Calculated properties

ScInGaN3 in P3m1, trigonal; GW (G0W0@PBE); theoretical smallest direct gap 2.599 eV
NbNi3 in Pm-3m, cubic, under 7.5 GPa pressure; DFT-PBEsol; total magnetic moment per atom 0.08 Bohr magnetons per atom
rocksalt titanium nitride in Fm-3m, cubic; DFT-r2SCAN; density of states within about 0.2 eV of the Fermi energy 0.407 states/eV per atom; Fermi velocity averaged over the Fermi surface 7.295 10⁵ m/s; shear modulus (VRH average) 199.2 GPa; polycrystalline Young's modulus (Hill) 487.9 GPa; elastic modulus C11 611.4 GPa; elastic modulus C12 136.7 GPa; vs experiment: shear modulus = 192 GPa (cubic), Young's modulus = 450 GPa (298 K), C11 = 631 GPa (cubic), C12 = 165 GPa (cubic)
calcite-type ScBO3 in R-3c, -2% biaxial strain in the (11-20) plane; DFT-PBE; average electron effective mass 1.45 m_0
Li2NbBiO6 in R3, rhombohedral, +2% uniaxial strain parallel to [0001]; MACE-MPA-0 (machine-learned potential); V/N 12.6 Å³/atom
ZrSSe in P3m1, trigonal, fixed SnSSe cell; PBE+D3(BJ); average nearest-neighbor distance ⟨d_NN⟩ 2.635 angstrom; mean distance between the zirconium site and the 6 closest atoms 2.635 angstrom
CdPTe3 in C2/m, monoclinic, -1.5% uniaxial strain parallel to [100]; PET-OMAD-S+D3(BJ) (machine-learned potential); V/N 27.2 Å³/atom
In2GaSbAs2 in Imm2, orthorhombic; PET-OMat-S (machine-learned potential); minimum optical phonon frequency ω_min at the Γ point (imaginary modes negative) 52.31 cm⁻¹
In3Al2As5 in Cm, monoclinic; SevenNet-0 (machine-learned potential) (remark: without LO-TO splitting); highest-frequency Γ mode without LO–TO splitting 306 cm⁻¹
In3PAs2 in P3m1; PET-OMat-S (machine-learned potential); shear modulus (VRH average) 27.68 GPa; polycrystalline Young's modulus (Hill) 70.36 GPa; elastic modulus C11 93.72 GPa; elastic modulus C12 32.41 GPa; elastic modulus C13 26.98 GPa; elastic modulus C33 101.1 GPa
rocksalt ytterbium monoselenide in Fm-3m, cubic; DFT-PBE; theoretical bandgap 0.00 eV; vs experiment: optical gap = 1.5 eV (optical absorption)
MnPd in P-6m2, hexagonal; DFT-PBEsol (remark: not the ground state); electronic density of states at the Fermi level N(E_F) 0.554 states/eV per atom; spin polarization near E_F -40.00 %; maximum atom-resolved spin moment 3.611 μ_B; energy relative to the CsCl-type phase 163.6 meV/atom; vs experiment: MnPd (CuAuI type, P4/mmm): ordered moment = 4.4 μB (for Mn, 298 K, neutron diffraction)
θ-tantalum nitride, +2.4% uniaxial strain parallel to [0001]; DFT-PBEsol; theoretical bandgap 0.00 eV; vs experiment: unstrained TaN (ε, hexagonal B35): band gap = 0 eV (a metal, no gap)
MgI2O6 in P21, +4.5% shear strain between [010] and [001]; HSE06@PBE; theoretical bandgap 4.79 eV
In2Sc4N3Sb3 in P3m1, trigonal; rVV10; density of states within about 0.4 eV of the Fermi energy 0.458 states/eV per atom
Zr10SiAsSb6 in P-31m, trigonal, uniaxial ε_[0001] = +2%, ε_⊥ = 0; DFT-PBE; density of states within about 0.4 eV of the Fermi energy 0.500 states/eV per atom